When ordered Mg0.375Zn0.625O (space group P3m1) (uniaxial strain ∥ [1-100]: +1%) is calculated with PBE, the harmonic mean of the directional hole effective masses is 0.854 mₑ, the total energy per atom referenced to zero strain is 0.499 meV per atom and the tension-positive uniaxial stress is 1.284 GPa. When ordered Ge0.5Si0.5O2 (space group P2/c) is calculated with r2SCAN, the harmonic mean of the directional hole effective masses is 1.105 mₑ.